We ran r²SCAN ΔSCF on an O atom (neighbours Ga at 1.81 Å (which has 4 O), Ga at 1.83 Å (4 O), In at 2.18 Å (6 O)) in low-density a-InGaZnO₄ (ρ = 5.53 g/cm³) (quenched sample no. 5, free of defects) (remark: not checked against measurements; a learned potential made the glass) and found that its core-level O 1s binding-energy shift (relative to its element's mean in the defect-free film) is -0.14 eV.

When a single Ta adatom on 4H-SiC(0001), with one H on each top Si atom (including any reaction with the surface) is calculated with DFT-PBEsol (remark: the same calculation in r2SCAN+rVV10 missed its lab check; it reacts with the surface, and a lower structure may well be missing), the binding energy against the free atom (positive if bound) is 4.57 eV.